r2SCAN gives RhIrO4 in Cmmm (+1.6% uniaxial strain along [001], other dimensions held) an average DOS within approximately ±0.2 eV of the Fermi level of 0.509 states/eV per atom.
When K (Im-3m) at ambient pressure is measured, the plasma energy is 3.9 eV. AM05 gives K in Im-3m (at 3 GPa) an average DOS within approximately ±0.2 eV of the Fermi level of 0.679 states/eV per atom, a mean Fermi velocity ⟨vF⟩ of 8.008 10⁵ m/s, an isotropically averaged Drude plasma energy of 4.716 eV and a ρ0λ averaged over transport directions of 17.35 10⁻¹⁶ Ω m².
PBE predicts that MnRh3B2C2 in P-6m2 (+2.4% uniaxial strain along [0001], other dimensions held) has an average DOS within approximately ±0.2 eV of the Fermi level of 0.296 states/eV per atom.
PBEsol predicts that CuIn2 in Immm has an average DOS within approximately ±0.2 eV of the Fermi level of 0.311 states/eV per atom and a mean Fermi velocity ⟨vF⟩ of 11.73 10⁵ m/s.
PBE+SOC predicts that beta-CoAl has an average DOS within approximately ±0.2 eV of the Fermi level of 0.376 states/eV per atom.
PBE predicts that TiGeSi in C2/c (-1.6% biaxial strain in the (001) plane) has an average DOS within approximately ±0.2 eV of the Fermi level of 0.364 states/eV per atom.
PW91 predicts that FeNiB2 in Amm2 (-1.5% biaxial strain in the (001) plane) has an average DOS within approximately ±0.2 eV of the Fermi level of 0.425 states/eV per atom, a mean Fermi velocity ⟨vF⟩ of 3.220 10⁵ m/s, an electron spin polarization in an energy window around EF of 7.02 % and a largest local magnetic moment (spin contribution) of 0.979 μ_B.
r2SCAN predicts that CdSb in Pmmm has an average DOS within approximately ±0.2 eV of the Fermi level of 0.498 states/eV per atom and a mean Fermi velocity ⟨vF⟩ of 12.09 10⁵ m/s.
PBEsol gives ordered W0.4Mo0.6 in C2/m (-1.5% uniaxial strain along [100]) an average DOS within approximately ±0.2 eV of the Fermi level of 0.546 states/eV per atom, an energy relative to the unstrained structure of 4.572 meV atom⁻¹ and an axial stress under uniaxial loading (tensile positive) of -6.129 GPa.
PBEsol predicts that an ultrathin sheet of HfVS4 (+4% biaxial strain in its plane) has an average DOS within approximately ±0.2 eV of the Fermi level of 0.599 states/eV per atom, an electron spin polarization in an energy window around EF of 98.69 %, a largest local magnetic moment (spin contribution) of 1.021 μ_B, an energy relative to the unstrained structure of 27.29 meV atom⁻¹ and an average in-plane stress (tensile positive) of 3.113 N/m.
PBE predicts that Ti2SiGe in P2/m (+3% biaxial strain in the (001) plane) has an average DOS within approximately ±0.2 eV of the Fermi level of 0.583 states/eV per atom, an energy relative to the unstrained structure of 17.74 meV atom⁻¹ and an average in-plane normal stress (+ tensile, − compressive) of 5.743 GPa.
PBEsol predicts that HfW2MoN4 in P-6m2 has an average DOS within approximately ±0.2 eV of the Fermi level of 0.387 states/eV per atom.